Simulation summary

rhombohedral YOF in R-3m, Ir on Y's site; DD-RSH-CAM (remark: a further charge may be stable); q<sub>min</sub> (lowest stable charge state) -2 e
scandium aluminum nitride (ScAl<sub>7</sub>N<sub>8</sub>) in Cm, substitutional vanadium impurity at the aluminum site, ordered-alloy cell, site 2a, N coordination number 4, mean interatomic distance to these N atoms 1.91 Å; r2SCAN with HSE06 band edges (remark: a charge may not be stable; this method missed its lab check); q<sub>min</sub> (lowest stable charge state) -2 e
zinc-blende CdS, palladium at an interstitial site (Pd<sub>i</sub>); HSE06 (remark: a lower state may be missing; a further charge may be stable; this method missed its lab check); q<sub>min</sub> (lowest stable charge state) 0.00 e
Si2CN4 in Aea2, S on N's site, on the 8b site with 1 C neighbours at a mean 1.21 Å; HSE06 (remark: the carriers may be the host's own; a charge may not be stable; this method missed its lab check); q<sub>min</sub> (lowest stable charge state) -2 e
Al<sub>2</sub>SbAs in P-4m2, substitutional palladium impurity at the aluminum site (Pd<sub>Al</sub>), alloy with an ordered atomic arrangement; DD-RSH-CAM (remark: a charge may not be stable); q<sub>min</sub> (lowest stable charge state) -2 e
InAl3P4 in P-43m, interstitial Ta, an ordered alloy; DD-RSH-CAM (remark: a lower state may be missing; this method missed its lab check); q<sub>min</sub> (lowest stable charge state) -1 e
gallium aluminum phosphide (Ga<sub>3</sub>AlP<sub>4</sub>) in P-43m, carbon at an interstitial site (C<sub>i</sub>), alloy with an ordered atomic arrangement; HSE06 (remark: a lower state may be missing; this method missed its lab check); q<sub>min</sub> (lowest stable charge state) -1 e